PBE run on orthorhombic FeNi3B2 (Fmm2, orthorhombic), (1 1 0) face, 7.3 Å thick film finished: density of states N(E) averaged over approximately EF ± 0.2 eV = 0.848 states/eV per atom, spin polarization P close to the Fermi level = -41.34 %, maximum local spin moment = 2.644 Bohr magnetons
PBEsol run on tetragonal Hg2In (I4/mmm, tetragonal), (1 0 0) face, 5.5 Å thick film finished: density of states N(E) averaged over approximately EF ± 0.2 eV = 0.571 states/eV per atom
PBEsol run on orthorhombic CoFe (Cmmm, orthorhombic), (1 0 0) face, 7.0 Å thick film finished: density of states N(E) averaged over approximately EF ± 0.2 eV = 1.014 states/eV per atom, maximum local spin moment = 2.913 Bohr magnetons
PBE run on δ′-dititanium nitride, (1 1 0) face, 4.4 Å thick film finished: density of states N(E) averaged over approximately EF ± 0.2 eV = 1.273 states/eV per atom
r2SCAN run on orthorhombic Ti2Mo2CN3 (Imm2, orthorhombic), (1 0 0) face, 4.3 Å thick film finished: density of states N(E) averaged over approximately EF ± 0.2 eV = 0.593 states/eV per atom
PBE run on rhombohedral Nb2CN (R-3m, rhombohedral), (11-20) face, 6.3 Å thick film finished: density of states N(E) averaged over approximately EF ± 0.2 eV = 0.559 states/eV per atom
LDA run on orthorhombic CoNiGeSi (Pmc2_1, orthorhombic), (0 1 0) face, 11.6 Å thick film finished: density of states N(E) averaged over approximately EF ± 0.2 eV = 0.366 states/eV per atom
PBEsol run on rhombohedral AgAl6 (R-3, rhombohedral), (11-20) face, 3.8 Å thick film finished: density of states N(E) averaged over approximately EF ± 0.2 eV = 0.365 states/eV per atom
PBEsol run on monoclinic FeCo5 (P2/m, monoclinic), (0 0 1) face, 18.1 Å thick film finished: density of states N(E) averaged over approximately EF ± 0.2 eV = 1.007 states/eV per atom, spin polarization P close to the Fermi level = -67.45 %, maximum local spin moment = 2.512 Bohr magnetons
LDA run on hexagonal VNbN2 (P-6m2, hexagonal) finished: density of states N(E) averaged over approximately EF ± 0.2 eV = 0.174 states/eV per atom, Fermi-surface average of vF = 2.487 10⁵ m/s
PBEsol run on orthorhombic Fe3Co (Cmmm, orthorhombic), (0 1 0) face, 6.0 Å thick film finished: density of states N(E) averaged over approximately EF ± 0.2 eV = 0.937 states/eV per atom, spin polarization P close to the Fermi level = -57.45 %, maximum local spin moment = 2.739 Bohr magnetons
LDA run on orthorhombic TiMoCo (Ima2, orthorhombic) finished: density of states N(E) averaged over approximately EF ± 0.2 eV = 1.042 states/eV per atom
PBEsol run on cubic MoRu2Al (Fm-3m, cubic), (1 1 0) face, 6.4 Å thick film finished: density of states N(E) averaged over approximately EF ± 0.2 eV = 0.702 states/eV per atom
rev-vdW-DF2 run on orthorhombic TiW2 (Cmmm, orthorhombic), (0 1 0) face, 20.2 Å thick film finished: density of states N(E) averaged over approximately EF ± 0.2 eV = 1.016 states/eV per atom
r2SCAN run on tetragonal La2Ni2In (P4/mbm, tetragonal), (1 0 0) face, 3.8 Å thick film (remark: doubtful) finished: density of states N(E) averaged over approximately EF ± 0.2 eV = 0.656 states/eV per atom
PBE run on tetragonal CoPtAl2 (P4/mmm, tetragonal) finished: density of states N(E) averaged over approximately EF ± 0.2 eV = 0.332 states/eV per atom, Fermi-surface average of vF = 6.674 10⁵ m/s, spin polarization P close to the Fermi level = 22.69 %, VRH shear modulus G = 66.73 GPa, Hill Young's modulus EH = 178.0 GPa, single-crystal elastic constant C11 = 213.9 GPa